With r2SCAN, we obtain for a (001) slab of Ti₂Pd₂Au (space group Cmcm, #63) a surface energy of 1.65 J/m2. With HSE06, we obtain for chalcopyrite ZnSiAs₂ (space group I-42d, #122) (wavelength: 445) a real part of the complex refractive index at 445 nm from HSE06 bands of 4.18 and a birefringence at 445 nm from the HSE06 band structure of 0.103. With r2SCAN+rVV10, we obtain for CoC₄H₂O₄·3H₂O (space group Cc, #9) a shear modulus of 16 GPa and a Young's modulus E of 40 GPa. With r2SCAN+rVV10, we obtain for RbAgHfTe₃ (space group P2₁/m, #11) a net spin moment of 0.00 μB/atom. With HSE06, we obtain for Ag2InBSe4 (space group I-4) a calculated band-gap energy of 1.56 eV. With r2SCAN, we obtain for Sc₄SiS₂ (space group Pnma, #62) (spin-paired calculation) a crystal density of 3.33 g/cm³, a cohesion energy of 5.30 eV per atom and a N(E_F) of 0.646 per eV per atom. Calculations on the (210) surface of orthorhombic BeSiN2 (space group Pna21) with r2SCAN+rVV10 yield a surface energy of 2.94 J/m2. With r2SCAN+rVV10, we obtain for a (401) slab of InAsS₃ (space group Cm, #8) (remark: may be polar) a surface energy of 0.43 J/m2. With r2SCAN, we obtain for Th₂TcAl₃ (space group P6₃/mmc, #194) a net spin moment of 0.00 μB/atom. With r2SCAN, we obtain for a (001) slab of CuCd₂GaTe₄ (space group I-42m, #121) a surface energy of 0.43 J/m2. Calculations on K₂HgGeSe₄ (space group I-42m, #121) with r2SCAN yield a heat of formation of -0.83 eV per atom. Calculations on BaRuO₄ (space group I4₁/a, #88) with r2SCAN yield a largest local moment of 0.80 μB, a spontaneous magnetization of 0.00 T and a magnetic energy difference ΔE = E_other − E_FM (lowest-energy other order) of -6 meV per magnetic atom.